PET-OMat-S (machine-learned potential) predicts that Ta2RuCo (space group No. 123) (remark: not the ground state) has a ΔE_f of -0.2 eV atom⁻¹.

DFT-PBEsol predicts that P incorporated on the Si sublattice (P_{Si}) (site 9 of 9) in GeSi9 (space group No. 160) (11.1% P substitution) has a computed energy separation between the highest filled and lowest empty states of 0.000 eV.

PBEsol+D3 predicts that CsKAgSbCl6 (space group No. 216) has an atomic volume of 28 A^3/atom.

DFT-PBE gives the (11-20) AuCuSn2 surface (space group No. 164) (6.3 Å thin film) a surface energy σ of 0.8 J/m².